First-principles data

| Formula | Space group | Case | Functional | Remark | Result | experiment |
|---|---|---|---|---|---|---|
| CuGa3As2Se2 | P-4m2 | - | HSE06 | - | maximum directional lattice thermal conductivity κ_lat at T = 300 K (BTE with HSE06 force constants) 11.48 W/(m·K) | - |
| tetragonal MoBaO4 | - | - | HSE06 | - | maximum directional lattice thermal conductivity κ_lat at T = 300 K (BTE with HSE06 force constants) 2.28 W/(m·K) | - |
| ZnHg4S5 | No. 160 | temperature: 300 | HSE06 | - | maximum directional lattice thermal conductivity κ_lat at T = 300 K (BTE with HSE06 force constants) 1.35 W/(m·K); average isotopically pure lattice thermal conductivity at 300 K (BTE, HSE06) 1.19 W/(m·K); four-phonon scattering fraction for heat-carrying phonons at 300 K (BTE, HSE06) 39.0 %; thermal-conductivity-weighted median phonon mean free path at 300 K from HSE06 BTE calculations 29.2 nm; κph(300 K) along a from HSE06 Boltzmann transport calculations 1.35 W/(m·K); κL along b at 300 K (BTE, HSE06) 1.35 W/(m·K) | - |
| NbLi5O5 | No. 12 | - | HSE06 | - | maximum directional lattice thermal conductivity κ_lat at T = 300 K (BTE with HSE06 force constants) 5.41 W/(m·K) | - |
| Ga4GeSb2Te | I-42m | - | HSE06 | - | maximum directional lattice thermal conductivity κ_lat at T = 300 K (BTE with HSE06 force constants) 13.48 W/(m·K) | - |
| Al2C3N6 | No. 167 | - | HSE06 | - | maximum directional lattice thermal conductivity κ_lat at T = 300 K (BTE with HSE06 force constants) 17.27 W/(m·K) | - |
| In2GeTe | No. 122 | temperature: 300 | HSE06 | k-mesh untested | maximum directional lattice thermal conductivity κ_lat at T = 300 K (BTE with HSE06 force constants) 5.71 W/(m·K); average isotopically pure lattice thermal conductivity at 300 K (BTE, HSE06) 5.57 W/(m·K); κph(300 K) along a from HSE06 Boltzmann transport calculations 5.71 W/(m·K); κL along b at 300 K (BTE, HSE06) 5.71 W/(m·K); lattice thermal cond. κ_latt ∥ c (T = 300 K, HSE06, Boltzmann eq.) 5.09 W/(m·K) | - |
| Bi4Ge3O12 | No. 220 | temperature: 300 | HSE06 | - | maximum directional lattice thermal conductivity κ_lat at T = 300 K (BTE with HSE06 force constants) 2.16 W/(m·K); average isotopically pure lattice thermal conductivity at 300 K (BTE, HSE06) 2.18 W/(m·K); four-phonon scattering fraction for heat-carrying phonons at 300 K (BTE, HSE06) 11.0 %; thermal-conductivity-weighted median phonon mean free path at 300 K from HSE06 BTE calculations 64.1 nm; κph(300 K) along a from HSE06 Boltzmann transport calculations 2.16 W/(m·K); κL along b at 300 K (BTE, HSE06) 2.16 W/(m·K) | thermal conductivity = 2.59 W/(m K) (eulytine, single crystal, 300 K) |
| Sc2SeO6 | No. 19 | temperature: 300 | HSE06 | - | maximum directional lattice thermal conductivity κ_lat at T = 300 K (BTE with HSE06 force constants) 3.03 W/(m·K); average isotopically pure lattice thermal conductivity at 300 K (BTE, HSE06) 2.89 W/(m·K); four-phonon scattering fraction for heat-carrying phonons at 300 K (BTE, HSE06) 6.5 %; thermal-conductivity-weighted median phonon mean free path at 300 K from HSE06 BTE calculations 16.3 nm; κph(300 K) along a from HSE06 Boltzmann transport calculations 3.03 W/(m·K); κL along b at 300 K (BTE, HSE06) 2.65 W/(m·K) | - |
| AlBiO3 | No. 54 | temperature: 300 | HSE06 | - | maximum directional lattice thermal conductivity κ_lat at T = 300 K (BTE with HSE06 force constants) 6.09 W/(m·K); average isotopically pure lattice thermal conductivity at 300 K (BTE, HSE06) 4.39 W/(m·K); four-phonon scattering fraction for heat-carrying phonons at 300 K (BTE, HSE06) 11.2 %; thermal-conductivity-weighted median phonon mean free path at 300 K from HSE06 BTE calculations 16.2 nm; κph(300 K) along a from HSE06 Boltzmann transport calculations 6.09 W/(m·K); κL along b at 300 K (BTE, HSE06) 4.35 W/(m·K) | - |
| Sr2Zn2As3 | C2/m | - | HSE06 | - | maximum directional lattice thermal conductivity κ_lat at T = 300 K (BTE with HSE06 force constants) 2.76 W/(m·K) | - |
| Bi2MgSnO6 | P21/c | temperature: 300 | HSE06 | - | maximum directional lattice thermal conductivity κ_lat at T = 300 K (BTE with HSE06 force constants) 1.38 W/(m·K); average isotopically pure lattice thermal conductivity at 300 K (BTE, HSE06) 1.30 W/(m·K); four-phonon scattering fraction for heat-carrying phonons at 300 K (BTE, HSE06) 33.2 %; thermal-conductivity-weighted median phonon mean free path at 300 K from HSE06 BTE calculations 1.6 nm; κph(300 K) along a from HSE06 Boltzmann transport calculations 1.26 W/(m·K); κL along b at 300 K (BTE, HSE06) 1.27 W/(m·K) | - |
| CaBaSi | No. 62 | - | HSE06 | - | maximum directional lattice thermal conductivity κ_lat at T = 300 K (BTE with HSE06 force constants) 2.23 W/(m·K) | - |
| AlCa3N3 | No. 176 | - | HSE06 | - | maximum directional lattice thermal conductivity κ_lat at T = 300 K (BTE with HSE06 force constants) 9.38 W/(m·K) | - |
| stannite HgCu2GeTe4 | No. 121 | temperature: 300 | HSE06 | k-mesh untested | maximum directional lattice thermal conductivity κ_lat at T = 300 K (BTE with HSE06 force constants) 2.94 W/(m·K); average isotopically pure lattice thermal conductivity at 300 K (BTE, HSE06) 2.75 W/(m·K); κph(300 K) along a from HSE06 Boltzmann transport calculations 2.94 W/(m·K); κL along b at 300 K (BTE, HSE06) 2.94 W/(m·K); lattice thermal cond. κ_latt ∥ c (T = 300 K, HSE06, Boltzmann eq.) 2.30 W/(m·K) | - |
| dolomite-type BaSnB2O6 | - | - | HSE06 | - | maximum directional lattice thermal conductivity κ_lat at T = 300 K (BTE with HSE06 force constants) 5.53 W/(m·K) | - |
| PdSeS | No. 19 | temperature: 300 | HSE06+D3 | - | maximum directional lattice thermal conductivity κ_lat at T = 300 K (BTE with HSE06 force constants) 25.87 W/(m·K); average isotopically pure lattice thermal conductivity at 300 K (BTE, HSE06) 18.19 W/(m·K); four-phonon scattering fraction for heat-carrying phonons at 300 K (BTE, HSE06) 6.7 %; thermal-conductivity-weighted median phonon mean free path at 300 K from HSE06 BTE calculations 112.3 nm; κph(300 K) along a from HSE06 Boltzmann transport calculations 22.32 W/(m·K); κL along b at 300 K (BTE, HSE06) 25.87 W/(m·K) | - |
| InGeO3 | No. 162 | - | HSE06 | - | maximum directional lattice thermal conductivity κ_lat at T = 300 K (BTE with HSE06 force constants) 22.07 W/(m·K) | - |
| Mg3Se2S | P-3m1 | temperature: 300 | HSE06 | - | maximum directional lattice thermal conductivity κ_lat at T = 300 K (BTE with HSE06 force constants) 4.39 W/(m·K); average isotopically pure lattice thermal conductivity at 300 K (BTE, HSE06) 4.41 W/(m·K); four-phonon scattering fraction for heat-carrying phonons at 300 K (BTE, HSE06) 11.1 %; thermal-conductivity-weighted median phonon mean free path at 300 K from HSE06 BTE calculations 17.1 nm; κph(300 K) along a from HSE06 Boltzmann transport calculations 4.39 W/(m·K); κL along b at 300 K (BTE, HSE06) 4.39 W/(m·K) | - |
| AlSiCN | No. 156 | temperature: 300 | HSE06 | - | maximum directional lattice thermal conductivity κ_lat at T = 300 K (BTE with HSE06 force constants) 350.12 W/(m·K); average isotopically pure lattice thermal conductivity at 300 K (BTE, HSE06) 321.82 W/(m·K); four-phonon scattering fraction for heat-carrying phonons at 300 K (BTE, HSE06) 2.0 %; thermal-conductivity-weighted median phonon mean free path at 300 K from HSE06 BTE calculations 494.3 nm; κph(300 K) along a from HSE06 Boltzmann transport calculations 350.12 W/(m·K); κL along b at 300 K (BTE, HSE06) 350.12 W/(m·K) | - |
| NaSb3O4Br2 | Amm2 | temperature: 300 | HSE06 | - | maximum directional lattice thermal conductivity κ_lat at T = 300 K (BTE with HSE06 force constants) 2.33 W/(m·K); average isotopically pure lattice thermal conductivity at 300 K (BTE, HSE06) 1.81 W/(m·K); four-phonon scattering fraction for heat-carrying phonons at 300 K (BTE, HSE06) 13.2 %; thermal-conductivity-weighted median phonon mean free path at 300 K from HSE06 BTE calculations 8.9 nm; κph(300 K) along a from HSE06 Boltzmann transport calculations 2.31 W/(m·K); κL along b at 300 K (BTE, HSE06) 2.33 W/(m·K) | - |
| Sn3Sr2O8 | No. 12 | temperature: 300 | HSE06 | - | maximum directional lattice thermal conductivity κ_lat at T = 300 K (BTE with HSE06 force constants) 11.20 W/(m·K); average isotopically pure lattice thermal conductivity at 300 K (BTE, HSE06) 9.24 W/(m·K); four-phonon scattering fraction for heat-carrying phonons at 300 K (BTE, HSE06) 3.2 %; thermal-conductivity-weighted median phonon mean free path at 300 K from HSE06 BTE calculations 73.7 nm; κph(300 K) along a from HSE06 Boltzmann transport calculations 7.15 W/(m·K); κL along b at 300 K (BTE, HSE06) 9.65 W/(m·K) | - |
| wolframite-type ScTaO4 | P2/c | - | HSE06 | - | maximum directional lattice thermal conductivity κ_lat at T = 300 K (BTE with HSE06 force constants) 12.08 W/(m·K) | - |
| CdGeO3 ilmenite | - | - | HSE06 | - | maximum directional lattice thermal conductivity κ_lat at T = 300 K (BTE with HSE06 force constants) 9.06 W/(m·K) | - |
| CuInSeS | I212121 | - | HSE06 | - | maximum directional lattice thermal conductivity κ_lat at T = 300 K (BTE with HSE06 force constants) 5.77 W/(m·K) | - |
| Hg2CdS3 | Cc | temperature: 300 | HSE06 | - | maximum directional lattice thermal conductivity κ_lat at T = 300 K (BTE with HSE06 force constants) 1.26 W/(m·K); average isotopically pure lattice thermal conductivity at 300 K (BTE, HSE06) 1.19 W/(m·K); four-phonon scattering fraction for heat-carrying phonons at 300 K (BTE, HSE06) 29.3 %; thermal-conductivity-weighted median phonon mean free path at 300 K from HSE06 BTE calculations 46.5 nm; κph(300 K) along a from HSE06 Boltzmann transport calculations 1.22 W/(m·K); κL along b at 300 K (BTE, HSE06) 1.08 W/(m·K) | - |
| Sn3TiO8 | No. 71 | - | HSE06 | - | maximum directional lattice thermal conductivity κ_lat at T = 300 K (BTE with HSE06 force constants) 25.98 W/(m·K) | - |
| CdInSbTe | R3m | temperature: 300 | HSE06 | - | maximum directional lattice thermal conductivity κ_lat at T = 300 K (BTE with HSE06 force constants) 6.75 W/(m·K); average isotopically pure lattice thermal conductivity at 300 K (BTE, HSE06) 6.66 W/(m·K); four-phonon scattering fraction for heat-carrying phonons at 300 K (BTE, HSE06) 18.4 %; thermal-conductivity-weighted median phonon mean free path at 300 K from HSE06 BTE calculations 141.7 nm; κph(300 K) along a from HSE06 Boltzmann transport calculations 6.75 W/(m·K); κL along b at 300 K (BTE, HSE06) 6.75 W/(m·K) | - |
| CuGd3O6 | No. 2 | temperature: 300 | HSE06 | without scattering by spins | maximum directional lattice thermal conductivity κ_lat at T = 300 K (BTE with HSE06 force constants) 4.26 W/(m·K); average isotopically pure lattice thermal conductivity at 300 K (BTE, HSE06) 3.92 W/(m·K); κph(300 K) along a from HSE06 Boltzmann transport calculations 4.10 W/(m·K); κL along b at 300 K (BTE, HSE06) 4.25 W/(m·K); lattice thermal cond. κ_latt ∥ c (T = 300 K, HSE06, Boltzmann eq.) 3.44 W/(m·K) | - |
| Mg4Te3Se | P-4m2 | - | HSE06 | - | maximum directional lattice thermal conductivity κ_lat at T = 300 K (BTE with HSE06 force constants) 11.97 W/(m·K) | - |
| VNa5O5 | No. 57 | temperature: 300 | HSE06 | - | maximum directional lattice thermal conductivity κ_lat at T = 300 K (BTE with HSE06 force constants) 1.99 W/(m·K); average isotopically pure lattice thermal conductivity at 300 K (BTE, HSE06) 1.79 W/(m·K); four-phonon scattering fraction for heat-carrying phonons at 300 K (BTE, HSE06) 14.4 %; thermal-conductivity-weighted median phonon mean free path at 300 K from HSE06 BTE calculations 8.7 nm; κph(300 K) along a from HSE06 Boltzmann transport calculations 1.91 W/(m·K); κL along b at 300 K (BTE, HSE06) 1.45 W/(m·K) | - |
| half-Heusler BiNiEr | - | temperature: 300 | HSE06 | - | maximum directional lattice thermal conductivity κ_lat at T = 300 K (BTE with HSE06 force constants) 11.74 W/(m·K); average isotopically pure lattice thermal conductivity at 300 K (BTE, HSE06) 11.87 W/(m·K); four-phonon scattering fraction for heat-carrying phonons at 300 K (BTE, HSE06) 7.0 %; thermal-conductivity-weighted median phonon mean free path at 300 K from HSE06 BTE calculations 36.0 nm; κph(300 K) along a from HSE06 Boltzmann transport calculations 11.74 W/(m·K); κL along b at 300 K (BTE, HSE06) 11.74 W/(m·K) | - |